barium strontium germanide (Ba2SrGe6) (space group Immm, no. 71) by r²SCAN -> modulus of elasticity in shear 17.8 GPa, modulus of elasticity in tension 45.8 GPa, Poisson ratio (ν) 0.29, density 4.81 g/cm^3, hydrostatic bulk modulus 34.0 GPa, universal anisotropy 1.3
intermetallic CaY4 (space group I4/m, no. 87) by r²SCAN -> modulus of elasticity in shear 19.1 GPa, modulus of elasticity in tension 48.2 GPa, Poisson ratio (ν) 0.26, density 3.75 g/cm^3, hydrostatic bulk modulus 33.5 GPa, universal anisotropy 2.1